Simulation summary

When a Si dangling bond (backed by two Si and one O) near the interface of SiO2 on Si(001) under 1.5% biaxial compression (0.7 Å into the Si from interface 2, total charge 0, reaction: Si• + H2 → Si-H + H) is calculated with HISS (remark: one path at one site in one model; the released atom ends up bonded, not free; the same calculation in HSE06 missed its lab check), the relative energy of the initial state (zero: separated neutral dangling bond and H₂ gas molecule) is 0.60 eV, the relative energy of the transition state (zero: separated neutral dangling bond and H₂ gas molecule) is 1.18 eV and the final-state energy relative to the isolated neutral dangling bond and gas-phase H₂ is 0.64 eV.

When a near-interface Ge dangling bond backed by three Ge, GeO₂ on Ge(111) (1.0 Å into the Ge from interface 1, total charge 0, reaction: Ge• + H2 → Ge-H + H) is calculated with DFT-HSE06 (remark: one path at one site in one model; the released atom ends up bonded, not free; may include a change elsewhere in the stack; the reactants have a lower arrangement; not checked against measurements), the relative energy of the initial state (zero: separated neutral dangling bond and H₂ gas molecule) is 0.45 eV.